Ca2Zn17 in No. 166 by DFT-r2SCAN → interband ε2 (3 eV) 14, interband ε2 (5 eV) 3.9
Ca2Pt4ZnSb3 in P-4m2 by DFT-r2SCAN → interband ε2 (0.5 eV) 52, interband ε2 (0.75 eV) 38, interband ε2 (1 eV) 18, interband ε2 (1.25 eV) 16, interband ε2 (1.5 eV) 16, interband ε2 (2 eV) 11
Mo12PtSi3 in No. 47 by DFT-r2SCAN → interband ε2 (3 eV) 24, interband ε2 (5 eV) 13
Ta6W2Mo in No. 12 by DFT-r2SCAN → interband ε2 (0.5 eV) 91, interband ε2 (0.75 eV) 44, interband ε2 (1 eV) 25, interband ε2 (1.25 eV) 17, interband ε2 (1.5 eV) 16, interband ε2 (2 eV) 19
BaLaPd2In4 in Amm2 by DFT-r2SCAN → interband ε2 (0.5 eV) 70, interband ε2 (0.75 eV) 34, interband ε2 (1 eV) 28, interband ε2 (1.25 eV) 27, interband ε2 (1.5 eV) 22, interband ε2 (2 eV) 22
uranium trisilicide (USi3) in No. 221 by DFT-r2SCAN → interband ε2 (3 eV) 20, interband ε2 (5 eV) 12
Ti2Ta3Al3 in No. 47 by DFT-r2SCAN → interband ε2 (0.5 eV) 75, interband ε2 (0.75 eV) 57, interband ε2 (1 eV) 47, interband ε2 (1.25 eV) 38, interband ε2 (1.5 eV) 31, interband ε2 (2 eV) 20
Hf5AgSn3 in P63/mcm by DFT-r2SCAN → interband ε2 (3 eV) 12, interband ε2 (5 eV) 12
Eu2UF8 in No. 139 by r²SCAN+U → interband ε2 (3 eV) 0.09, interband ε2 (5 eV) 0.44
Ba2Zn3Al5 in No. 72 by DFT-r2SCAN → interband ε2 (3 eV) 16, interband ε2 (5 eV) 4.9
CaCuGaGe2 in No. 119 by DFT-r2SCAN → interband ε2 (0.5 eV) 60, interband ε2 (0.75 eV) 32, interband ε2 (1 eV) 18, interband ε2 (1.25 eV) 16, interband ε2 (1.5 eV) 19, interband ε2 (2 eV) 21
YHg in No. 221 by DFT-r2SCAN → interband ε2 (3 eV) 12, interband ε2 (5 eV) 6.5